Computed values

HSE06 ΔSCF on r²SCAN+rVV10 geometries run on monoclinic HfO₂(001) hydroxylated to 7.6 bridged OH groups/nm², surface Hf atom (bonded to 6 O, and to F of the adsorbate; 1.0 Å below the adsorbate-free surface's top heavy atom; Hf-O 2.00 to 2.36 Å, Hf-adsorbate F 1.97 Å) beside reacted NF3 (split into NO (with O from the slab, on O) and 3 × F (on Hf)), coverage 0.95 per nm² (remark: its lab check passed, but had no case like this; its calibration, in a metal, may not carry over; other products may be lower; less sure for a transition metal in a compound) finished: core-level Hf 4f7/2 binding energy (from the vacuum level of the adsorbate-free surface, calibrated to one measured line) = 21.27 eV